Rb₃Te₂Se [P3] / HSE06 hybrid DFT (remark: doubtful: the cell and its end members may not have kept one structure) / mixing enthalpy with respect to P-62m RbSe and P-62m RbTe 6.206 meV per atom